Simulation summary

Q: What does r²SCAN+SOC give for the (010) surface of CrPdAs (Pnma) (3.8 Å film)?
A: The work function is 4.6 eV.

Q: What does hybrid DFT (HSE06) give for Cd₃PbSe₂Te₂ (Pmm2, #25)?
A: The calculated E_gap is 1.5 eV.

Q: What does vdW-DF-C09 give for the (110) face of B19 IrW (Pmma, #51) (5.9 Å thick film)?
A: The density of states N(E) averaged over approximately EF ± 0.2 eV is 0.928 states/eV per atom.

Task: estimate the HSE06+D3 result for PtSSe (Cm, #8).
Answer: average interlayer spacing 5.195 Å

Q: What does DFT (LDA) give for a neutral Ge-on-Se antisite (next to 3 In and 1 Sn) in SnGeIn4Se8 (R3m) (28-atom cell, from the pure elements) (remark: doubtful: it includes the strain energy of another functional's geometry)?
A: The E_f is 1.1 eV.

Q: What does BEEF-vdW give for the (010) face of NbCuK₂Se₄ (Fddd, #70) (6.7 Å thick film)?
A: The electron affinity is 3.2 eV.

Task: estimate the hybrid DFT (HSE06) result for the (001) surface of WMo4Ge10 (Fmmm) (11.7 Å film).
Answer: work function 4.2 eV

Q: What does hybrid DFT (HSE06) give for the (101) face of In₄AgLa₅ (P4/mmm, #123) (10.9 Å thick film)?
A: The work function is 3.6 eV.